Ti<sub>2</sub>Ni<sub>2</sub>GeSi (space group P2<sub>1</sub>/m), +0.5% (010) biaxial strain / WC (remark: doubtful: the average over energy may be far from the value at the Fermi level itself, and can even change the other way) / density of states within about 0.4 eV of the Fermi level: 0.553 states/eV per atom
Sn<sub>4</sub>Si<sub>4</sub>C<sub>5</sub>Ge<sub>3</sub> (space group Pm), -0.75% (100) biaxial strain / DFT-LDA / density of states within about 0.4 eV of the Fermi level: 0.139 states/eV per atom
ZrTaWC3 (space group P-3m1, #164) / GGA-PBE / density of states within about 0.4 eV of the Fermi level: 0.322 states/eV per atom
Zr3Ti3WN7 (space group Cm) / r2SCAN meta-GGA / density of states within about 0.4 eV of the Fermi level: 0.433 states/eV per atom
hP12-WB2 (space group P63/mmc), -2.4% biaxial strain in the (10-10) plane / GGA-PBEsol / density of states within about 0.4 eV of the Fermi level: 0.252 states/eV per atom
TiTaGeSi<sub>3</sub> (space group C222), -3% (010) biaxial strain / GGA-PBEsol / density of states within about 0.4 eV of the Fermi level: 0.283 states/eV per atom / energy relative to the unstrained cell: 42.51 meV/atom / mean in-plane stress, positive in tension: -16.60 GPa
W3Ti4MoSi8 (space group Pm), +0.8% biaxial strain in the (010) plane / LAK / density of states within about 0.4 eV of the Fermi level: 0.575 states/eV per atom
Hf<sub>2</sub>ZrNbO<sub>8</sub> (space group C222) / r2SCAN meta-GGA (remark: doubtful) / density of states within about 0.4 eV of the Fermi level: 0.314 states/eV per atom
In<sub>4</sub>Au<sub>3</sub>P<sub>7</sub> (space group R3m) / PBE+D3(BJ) / density of states within about 0.4 eV of the Fermi level: 0.443 states/eV per atom
SnGeBi4Te8 (space group C2/m), -0.75% biaxial strain in the (001) plane / GGA-PBEsol / density of states within about 0.4 eV of the Fermi level: 0.445 states/eV per atom
MgFeCr<sub>4</sub>O<sub>8</sub> (space group Imm2), +1.5% strain applied along the [100] axis / GGA-PBEsol (remark: doubtful) / density of states within about 0.4 eV of the Fermi level: 0.240 states/eV per atom / spin polarisation near the Fermi level: -97.18 %
HfPt<sub>3</sub>SSe<sub>7</sub> (space group Pm) / PBE+D3(BJ) / density of states within about 0.4 eV of the Fermi level: 0.184 states/eV per atom